Computed values

LaZrPd6 (No. 123), uniaxially strained by +0.75% along [100] by MACE-MPA-0 (machine-learned potential) => energy relative to the unstrained structure 0.494 meV per atom, σ (uniaxial, tension positive) 1.196 GPa
Ni2AgCu2Al5 (No. 12), (010) biaxial strain, ε = +1.2% by DFT-PBEsol (remark: doubtful) => energy relative to the unstrained structure 2.833 meV per atom